First-principles data

We ran LDA on RuCoNi$_2$Si$_8$ (R-3m) and found that its density of states within about 0.4 eV of the Fermi level is 0.275 states/eV per atom.
When Ni$_2$AgS$_4$ (P2/m) is calculated with mTASK, the density of states within about 0.4 eV of the Fermi level is 0.259 states/eV per atom.
When NbMn$_2$Ga (Fm-3m) (spins alternating (111) planes) is calculated with MVS, the density of states within about 0.4 eV of the Fermi level is 1.487 states/eV per atom and the largest spin moment on one atom is 1.006 μB.
We ran SOGGA on Ta8Nb3 (C2/m) (-3% biaxial strain in the (001) plane) and found that its density of states within about 0.4 eV of the Fermi level is 1.328 states/eV per atom.
When Co$_6$Zn$_3$Al$_2$Ga (Cmmm) is calculated with GAM, the density of states within about 0.4 eV of the Fermi level is 1.012 states/eV per atom.
When Pt3Ni4Ge4 (P3m1) is calculated with AM05, the density of states within about 0.4 eV of the Fermi level is 0.459 states/eV per atom.
We ran HSE06 on Sn$_4$Si$_7$C (P3m1) and found that its density of states within about 0.4 eV of the Fermi level is 0.075 states/eV per atom.
We ran PBEsol on Ni5Co2SiGe3 (P3m1) (+5.4% shear strain between [1-100] and [11-20]) and found that its density of states within about 0.4 eV of the Fermi level is 0.664 states/eV per atom, its energy relative to the unstrained cell is 6.720 meV/atom and its shear stress is 3.440 GPa.